DFT results

formula, symmetry, functional, net spin moment [μB/atom]
orthorhombic PtZnCu2O4, Cmmm, r²SCANh, 0.00